[r2SCAN+SOC] ScCu₃ (Fm3̄m, no. 225), on the lattice of ScZn3: mean density of states in a window of roughly ±0.2 eV centred on E_F = 0.628 states/eV per atom, average band velocity magnitude at E_F = 5.465 10⁵ m/s
[r2SCAN] SrCaSn3O8 (Cm): relative permittivity ε_r (electronic contribution, averaged over directions) = 3.434, polarization-averaged long-wavelength refractive index = 1.853